First-principles data

According to DFT-r2SCAN, Cu8Ni (I4/mmm) has an enthalpy of formation of 0.0 eV atom⁻¹.
At the DFT-r2SCAN level, Ti5Au2Si2 (Cmce) shows an enthalpy of formation of -0.6 eV atom⁻¹.
According to r2SCAN+U, CsNpP2O8 (P-3) has an enthalpy of formation of -2.7 eV atom⁻¹.
According to DFT-r2SCAN, Al9Co3U2 (Cmcm) has an enthalpy of formation of -0.4 eV atom⁻¹.